Computed values

Crystal  System  Method  Result
rhombohedral Sb2Te3  substitutional molybdenum impurity at the antimony site  DD-RSH-CAM  d_min(Mo–Te), q = 0 2.82 Å; distance of the Mo atom from the lattice site, charge 0 0.26 Å
t-Te  interstitial molybdenum  DD-RSH-CAM  d_min(Mo–Te), q = +2 2.70 Å; d_min(Mo–Te), q = +1 2.67 Å; d_min(Mo–Te), q = 0 2.65 Å